Computed values

LDA run on KNbO3 (Amm2) (remark: doubtful: a reported test of magnetic order or of stability may not show what is said of it) finished: calculated VBM–CBM gap = 2.16 eV
r2SCAN run on CaTl2Se2O8 (R-3m) (remark: doubtful: two programs disagree under PBEsol) finished: electron effective mass = 0.73 m0